{"formula": "gas-phase reaction AsEt3 + HF → AsEt2F + C2H6", "xc": "ωB97M(2)//PBE0-D3(BJ)", "remark": "not checked against measurements; the barrier from the reactants' complex may be much higher", "single-step enthalpy of the transition state relative to separated reactants at 298 K [kJ/mol]": 203.9}
{"formula": "bare Cu(111)", "case": "F atom (bonded to 3 Cu of the surface) of reacted GeF4 (split into F3Ge (on Cu) and F (on Cu)), coverage 1.14 per nm²", "xc": "PBEsol ΔSCF on r²SCAN+rVV10 geometries", "remark": "not checked against measurements; other products may be lower", "ΔEB(F 1s) relative to Ge-bonded F in GeF4 gas with the surface's pre-adsorption work function added [eV]": -5.75}
{"formula": "β-Si3N4", "sg": "P63/m", "case": "Si on N's site next to a vacancy of N, on the N site with 3 Si neighbours at a mean 1.73 Å and the N site with 3 Si neighbours at a mean 1.74 Å, net spin 1 μB at charge +1 and 0 μB at charge 0, in a metastable form at charge 0", "xc": "DD-r²SCAN", "mass-weighted structural difference ΔQ = (Σ mi ΔR_i²)^½ between charge states +1 and 0 [amu^½ Å]": 1.59, "maximum ionic displacement between the +1 and 0 charge states [angstrom]": 0.21}
{"formula": "one Ta solute atom at a top-plane substitutional site of the Ru(10-15) stepped surface", "xc": "RPBE on rescaled rev-vdW-DF2 geometries", "remark": "the same calculation in rev-vdW-DF2 missed its lab check on pure metals", "Ta_Ru defect formation energy with chemical potentials from solid Ta and solid Ru [eV]": -0.83, "E_seg (vs. equivalent site 3.9 Å deep, negative when this site is preferred) [eV]": 0.05}